When cation-codoped polar orthorhombic HfO$_2$ containing Ca (3.12% of cation sites) and W (3.12% of cation sites) (no applied stress, Hf$_{30}$CaWO$_{64}$ quasirandom supercell (one configuration), homogeneous reversal via polar-spacer layer interchange) is calculated with DFT-PBEsol (remark: not checked against measurements; another path to the same state is lower), the switching barrier is 72.7 meV per formula unit.

We ran DFT-PBEsol on wz-AlN:Be,Zr with 16.7% Be and 16.7% Zr as percentages of all cation sites (zero stress, one Al$_{32}$Be$_8$Zr$_8$N$_{48}$ SQS supercell, coherent switching path through the planar layered-hexagonal structure) (remark: not checked against measurements) and found that its switching barrier is 136.2 meV per formula unit, its energy of the reversed state relative to the start, with the dopants left in place is -3.1 meV per formula unit and its spontaneous polarization (half the charge switched along c) is 116.5 μC/cm².

When wz-ZnO:Li,Al with 4.17% Li and 4.17% Al as percentages of all cation sites (fully relaxed, one Zn$_{44}$Li$_2$Al$_2$O$_{48}$ SQS, lowest unconstrained polarization switching pathway found for 48 f.u.) is calculated with r2SCAN+rVV10 (remark: not checked against measurements), the switching barrier is 61.3 meV per formula unit.

When polar orthorhombic (Pca21) Hf0.5Zr0.5O2 with Er on 6.25% of the cation sites and compensating vacancies on 1.56% of the O sites ((111) film at +2% biaxial strain, one quasi-random Hf15Zr15Er2O63 cell, uniform polarization reversal with the polar and spacer layers swapping roles) is calculated with DFT (LDA) (remark: not checked against measurements), the switching barrier is 25.2 meV per formula unit, the energy of the reversed state relative to the start, with the dopants left in place is 10.6 meV per formula unit and the spontaneous polarization (half the charge switched along c) is 45.8 μC/cm².

When scandium-doped HfO$_2$ in the polar Pca2_1 phase, Sc on 6.25% of cation sites with compensating V_O on 1.56% of O sites (biaxially strained (+3%) (111) film, single Hf$_{30}$Sc$_2$O$_{63}$ SQS, coherent polarization reversal through the tetragonal structure) is calculated with r2SCAN+rVV10 (remark: not checked against measurements; the tetragonal structure is distorted), the switching barrier is 32.8 meV per formula unit, the energy of the reversed state relative to the start, with the dopants left in place is 9.9 meV per formula unit, the spontaneous polarization (half the charge switched along c) is 40.7 μC/cm² and the spontaneous polarization (normal to the film) is 22.9 μC/cm².

When praseodymium-doped ZrO$_2$ in the polar Pca2_1 phase, Pr on 6.25% of cation sites with compensating V_O on 1.56% of O sites (zero external stress, single Zr$_{30}$Pr$_2$O$_{63}$ SQS cell, concerted ferroelectric switching by O migration across the cation layers via Pbcm) is calculated with HSE06 on r2SCAN+rVV10 geometries (remark: not checked against measurements), the switching barrier is 153.3 meV per formula unit.

We ran HSE06 on r2SCAN+rVV10 geometries on wz-AlN:Ca,Ge with 25% Ca and 25% Ge as percentages of all cation sites (fully relaxed, one Al$_{24}$Ca$_{12}$Ge$_{12}$N$_{48}$ SQS, lowest unconstrained polarization switching pathway found for 48 f.u.) (remark: not checked against measurements) and found that its switching barrier is 41.5 meV per formula unit.

We ran DFT (LDA) on wurtzite ZnS doped with 25% Cd on the cation sites (zero stress, one Zn$_{36}$Cd$_{12}$S$_{48}$ SQS supercell, coherent switching path through the planar layered-hexagonal structure) (remark: not checked against measurements) and found that its switching barrier is 317.5 meV per formula unit, its energy of the reversed state relative to the start, with the dopants left in place is 0.2 meV per formula unit and its spontaneous polarization (half the charge switched along c) is 63.0 μC/cm².

When wurtzite ZnO doped with 8.33% Cd on the cation sites ((0001) film, +2% biaxial strain, one Zn$_{44}$Cd$_4$O$_{48}$ SQS, lowest-barrier unconstrained switching path found, 48 f.u.) is calculated with DFT (r2SCAN) (remark: not checked against measurements), the switching barrier is 50.9 meV per formula unit.

When strontium-doped HfO$_2$ in the polar Pca2_1 phase, Sr on 3.12% of cation sites with compensating V_O on 1.56% of O sites ((001) film, +2% biaxial strain, one Hf$_{31}$SrO$_{63}$ SQS, lowest-barrier unconstrained switching path found, 32 f.u.) is calculated with DFT (r2SCAN) (remark: not checked against measurements; the path passes a structure below both polar states; its saddle is one of uniform reversal), the switching barrier is 13.4 meV per formula unit.

When wurtzite AlN with Ca on 8.33% of the cation sites and Hf on 8.33% of the cation sites ((0001) film at +1% biaxial strain, one quasi-random Al40Ca4Hf4N48 cell, lowest unconstrained path found for polarization reversal in 48 formula units) is calculated with DFT (LDA) (remark: not checked against measurements), the switching barrier is 68.4 meV per formula unit.

When cation-codoped polar orthorhombic HfO$_2$ containing La (9.38% of cation sites) and V (9.38% of cation sites) (fully relaxed, one Hf$_{26}$La$_3$V$_3$O$_{64}$ SQS, lowest unconstrained polarization switching pathway found for 32 f.u.) is calculated with DFT (LDA) (remark: not checked against measurements; the polar phase is strongly distorted; the path passes a structure below both polar states), the switching barrier is 26.9 meV per formula unit.

We ran DFT (r2SCAN) on sodium-doped HfO$_2$ in the polar Pca2_1 phase, Na on 6.25% of cation sites with compensating V_O on 4.69% of O sites (fully relaxed, one Hf$_{30}$Na$_2$O$_{61}$ SQS, lowest unconstrained polarization switching pathway found for 32 f.u.) (remark: not checked against measurements; the path passes a structure below both polar states) and found that its switching barrier is 9.2 meV per formula unit.

We ran DFT (r2SCAN) on wurtzite Al0.75Sc0.25N with Mg on 8.33% of the cation sites and Si on 8.33% of the cation sites (stress-free, one quasi-random Al28Sc12Si4Mg4N48 cell, lowest unconstrained path found for polarization reversal in 48 formula units) (remark: not checked against measurements) and found that its switching barrier is 67.6 meV per formula unit.

When wz-AlN:Mg,W with 25% Mg and 8.33% W as percentages of all cation sites (fully relaxed, one Al$_{32}$Mg$_{12}$W$_4$N$_{48}$ SQS, lowest unconstrained polarization switching pathway found for 48 f.u.) is calculated with DFT (LDA) (remark: not checked against measurements), the switching barrier is 77.3 meV per formula unit.

When polar orthorhombic (Pca21) HfO2 with Mg on 6.25% of the cation sites and compensating vacancies on 3.12% of the O sites ((111) film at 0% biaxial strain, one quasi-random Hf30Mg2O62 cell, uniform polarization reversal with oxygen crossing the cation planes, through Pbcm) is calculated with r2SCAN+rVV10 (remark: not checked against measurements), the switching barrier is 172.3 meV per formula unit, the energy of the reversed state relative to the start, with the dopants left in place is 18.9 meV per formula unit, the spontaneous polarization (half the charge switched along c) is 69.3 μC/cm² and the spontaneous polarization (normal to the film) is 40.4 μC/cm².